Simulation summary

1. V3Au2 in I4/mmm, (110) surface, 6.5 Å film: TM theoretical E_g 0.00 eV
2. Ir2NiO6 in P42/mnm, (001) surface, 4.6 Å film: BEEF-vdW (remark: doubtful) theoretical E_g 0.00 eV
3. NaCuTiF6 in P312, #149: MS1 theoretical E_g 0.84 eV
4. Y2Mo2Ge2C in C2/m: hybrid DFT (HSE06) theoretical E_g 0.00 eV